Calculated properties

## Si3SbAs3 in C2/m
r2SCAN+D4 results
density: 4.22 g/cm³
energy above competing phases: 23 meV/atom

## SrRu2O6 in P-31m, #162
r²SCAN results
density: 5.17 g/cm³
energy above competing phases: -48 meV/atom
cohesive energy: 5.16 eV/atom

## BaLaAu3 in Cmcm
r²SCAN results
density: 10.16 g/cm³
energy above competing phases: 1 meV/atom
cohesive energy: 4.10 eV/atom
states at Fermi level: 0.52 per eV per atom

## TlIn(BO3)2 in R32, #155
r²SCAN results
density: 6.59 g/cm³
energy above competing phases: 0 meV/atom
cohesive energy: 5.39 eV/atom